* Al(N(CH3)2)F2(ads) on Al-terminated ZrAl3(110) in the D0₂₃ structure: rev-vdW-DF2 (remark: this method missed its lab check) binding energy to the surface (negative if bound) -2.66 eV, formation energy (reference states: Al(s), CH4(g), NH3(g), HF(g), H2(g)) -3.65 eV
* combined attack of HF and H3O⁺ in water that cleaves the Hf–N bond of the oxidized hafnium nitride surface model HfF3-NH2, 3 extra explicit H2O, [preassociated etchant] = 1 M, via initial coordination of the entering group to the metal: ωB97M-V/SMD//B3LYP-D4 (remark: this method missed its lab check; the change with temperature is unreliable; the metal has fewer neighbors than in many solids, so may react far more easily than its film; the metal may hold too few waters; ωB97M-V's barriers on metals are below measured ones) overall free-energy barrier ΔG‡ (80 °C, largest climb from the reactants or any earlier minimum) 47.2 kJ mol⁻¹, log₁₀(k_TST/s⁻¹) per bond (80 °C, [preassociated etchant] = 1 M) 5.9